Calculated properties

Formula & Space group & Case & Functional & Remark & Result \\
\hline
Hg4TeSe3 & P-43m & - & PBEsol & - & average volume per atom 30.2 Å3/atom \\
ordered GaTe0.5Se0.5 & P-6m2 & - & optPBE-vdW & - & C44 7.53 GPa; ν_H 0.242 \\
ordered In0.5Ga0.5Se & P3m1 & [11-20]–[0001] shear strain: +3% & rVV10 & - & energy difference ΔE with respect to the unstrained lattice 0.731 meV atom⁻¹; σ_shear 0.271 GPa \\
CaNaP & F-43m & - & LDA & - & effective mass of electrons 0.68 m₀ \\
ordered Mg0.25Cd0.25Zn0.5Se0.5S0.5 & C2 & - & LDA & - & average volume per atom 22.7 Å3/atom \\
BeMg2Se3 & Cc & - & MACE-MPA-0 (machine-learned potential) & - & lowest optical-branch frequency at the BZ center (negative for an imaginary mode) 68.97 cm-1 \\
Pd3ScZn2 & P4/mmm & - & PBEsol & without LO-TO splitting & highest optical phonon frequency at Γ 265 cm-1 \\
Ba2Cd3AuGe4 & C222 & - & PBEsol & without LO-TO splitting & highest optical phonon frequency at Γ 213 cm-1 \\
CsCaP & P4/nmm & at 2 GPa & r2SCAN & without LO-TO splitting & highest optical phonon frequency at Γ 266 cm-1 \\
dialuminum triselenide (Al2Se3) & Cc & ε_biax = -2% in the (001) plane & PBEsol & - & static ε_r 10.0 \\
CuLaAs & P63/mmc & lattice fixed to that of LaAgAs & PET-MAD-S 1.6 (machine-learned potential) & without LO-TO splitting & highest optical phonon frequency at Γ 120 cm-1 \\
ordered Hf0.25Zr0.75O2 & Pmm2 & - & HSE06 & - & calculated direct band gap 6.083 eV \\
Ca3SSe2 & P-3m1 & - & r2SCAN & without LO-TO splitting & highest optical phonon frequency at Γ 290 cm-1 \\
CrN & P-62m & - & HSE06 & - & lowest optical-branch frequency at the BZ center (negative for an imaginary mode) -1419 cm-1 \\
IrNbTaTi & F-43m & - & PBEsol & without LO-TO splitting & highest optical phonon frequency at Γ 261 cm-1 \\
Mg2BC2 & I4/mmm & - & r2SCAN & - & formation energy per atom 0.05 eV atom⁻¹ \\